r2SCAN run on diamond-cubic Ge [Fd-3m, no. 227], Sb–vacancy pair (VGe–SbGe), experimental lattice constants, q = -3 (remark: such values missed their lab check; one k-point can split like atoms by about 0.3 eV) finished: initial-state Ge 2p core-level binding energy shift relative to the pristine crystal, averaged over 2 atoms at 2.5 Å from the defect center (lower value of 2 inequivalent site types at that distance) = -1.10 eV, initial-state Ge 2p core-level binding energy shift relative to the pristine crystal for an atom 2.5 Å from the defect center (higher value of 2 inequivalent site types at that distance) = -0.98 eV, average change in germanium 2p binding energy from its perfect-crystal value for 3 atoms 3.3 Å from the defect center (initial-state approximation) = -0.51 eV, average change in germanium 2p binding energy from its perfect-crystal value for 6 atoms 4.0 Å from the defect center (initial-state approximation) = -0.71 eV, average change in germanium 2p binding energy from its perfect-crystal value for 3 atoms 4.7 Å from the defect center (initial-state approximation) = -0.72 eV